Computed values

* additional O atom in a-Ru$_{50}$Zr$_{50}$, in one cell, at the highest saddle of the easiest endless path, with nearby atoms Zr 2.07, Ru 2.11, Zr 2.19, Ru 2.34 Å away: r²SCAN (remark: a learned potential made the glass) imaginary local-mode frequency of O with the host fixed, lowest of three 98 1/cm, median of the three oxygen vibration frequencies in the frozen-host approximation 358 1/cm, frequency of the highest of three localized O vibrations with the host held fixed 443 1/cm